First-principles data

wurtzite AlN with Mg on 12.5% of the cation sites and Si on 12.5% of the cation sites, stress-free, one quasi-random Al36Mg6Si6N48 cell, uniform polarization reversal through the layered hexagonal structure
functional: HSE06 on r2SCAN+rVV10 geometries
theoretical bandgap energy (at the transition state): 4.3 eV

a-SiO$_2$ with a surface OH coverage of 4.1 per nm², reaction [C7H17NO2Si]H* + MoCl5 → [C7H17NO2Si]MoCl4* + HCl at a full inhibitor layer of (3-aminopropyl)triethoxysilane (bound by APTES + H* → SiC7H18NO2* + C2H6O; 1.4 per nm²), less one molecule per cell,, 1.45 nm² cell
functional: optB88-vdW//r2SCAN+rVV10
remark: not checked against measurements; one patch of a glass that a learned potential made; the separated products may be too high; the slab has a lower form
E(separated products) − E(separated reactants): -0.16 eV